* NbW<sub>2</sub>CN<sub>2</sub> in P-6m2, No. 187, Bi-for-W substitution, at a (0001) biaxial strain of -2.4% (ordered structure's axes), site fraction 1/8: DFT-LDA (remark: doubtful: it includes the strain energy of another functional's geometry) energy of substitution 8.44 eV
* In2AlP2Sb in P3m1, Se substituting for P (next to 1 Al and 3 In), 1 in 8: MACE-MPA-0 (machine-learned potential) energy of substitution -0.23 eV
* LaCu<sub>2</sub>Si<sub>2</sub> in I4/mmm, No. 139, Co-for-Cu substitution, 1 out of 10: r2SCAN meta-GGA energy of substitution 0.21 eV
* Si4Ge3Sn in P1, Ga substituting for Sn, 1 in 4: DFT (PBE) energy of substitution -0.13 eV